Computed values

Q: What does r2SCAN+rVV10 give for Tc$_{3}$Nb$_{3}$Cs$_{2}$Te$_{6}$ (P$\bar{6}$, no. 174)?
A: The mean atomic volume is 29.5 A^3/atom.

Task: estimate the r2SCAN+rVV10 result for NaSbSe2 (R-3m).
Answer: mean atomic volume 25.4 A^3/atom

Task: estimate the r2SCAN+U+rVV10 result for CoCs$_{2}$Br$_{4}$ (Pnma, no. 62).
Answer: mean atomic volume 36.8 A^3/atom

Task: estimate the r2SCAN+rVV10 result for BeCaAsH (P3m1, no. 156).
Answer: mean atomic volume 14.4 A^3/atom

Q: What does r2SCAN give for Sn$_{2}$ZnAg$_{2}$Pd$_{5}$ (R$\bar{3}$m, no. 166)?
A: The mean atomic volume is 16.3 A^3/atom.

Task: estimate the r2SCAN+rVV10 result for CsAlGe3O8 (P42/m).
Answer: mean atomic volume 10.9 A^3/atom

Task: estimate the r2SCAN result for CdBaRb$_{4}$O$_{4}$ (Cmc2$_{1}$, no. 36).
Answer: mean atomic volume 24.9 A^3/atom

Q: What does r2SCAN+U+rVV10 give for ScFeO$_{3}$ (R3m, no. 160)?
A: The mean atomic volume is 11.2 A^3/atom.